Computed values

Task: estimate the DFT (LDA) result for perovskite-type BaTiO3 with 1 Ti and 1 vacancy, both on the Ba sublattice, per 8 formula units (most stable configuration found, stress-free, Pm symmetry, pseudocubic setting (a ≤ b ≤ c)) (remark: not checked against measurements; includes local shifts around the defects).
Answer: mean Ti polar displacement ⟨ua⟩ 0.000 Å, b component of the average Ti polar displacement 0.062 Å and average polar displacement of Ti along c 0.382 Å